With DFT (r2SCAN), we obtain for Pd3CuGa4 (space group R3) an interband ε2 (3 eV) of 16 and an interband ε2 (5 eV) of 6.7.

Calculations on cubic La3Rh3Bi4 (space group I-43d) with r2SCAN+rVV10 yield an interband ε2 (0.5 eV) of 88, an interband ε2 (0.75 eV) of 55, an interband ε2 (1 eV) of 21, an interband ε2 (1.25 eV) of 23, an interband ε2 (1.5 eV) of 19 and an interband ε2 (2 eV) of 10.

With r2SCAN+rVV10, we obtain for rhombohedral Ba2NiIr (space group R3m) an interband ε2 (3 eV) of 11 and an interband ε2 (5 eV) of 4.4.

With r2SCAN+rVV10, we obtain for orthorhombic BaCa2Ir (space group Cmcm) an interband ε2 (0.5 eV) of 23, an interband ε2 (0.75 eV) of 23, an interband ε2 (1 eV) of 26, an interband ε2 (1.25 eV) of 17, an interband ε2 (1.5 eV) of 15 and an interband ε2 (2 eV) of 14.